Calculated properties

Within HSEsol, InAl3Se5 (R32) is found to have a net spin moment of 0.00 Bohr magnetons per atom.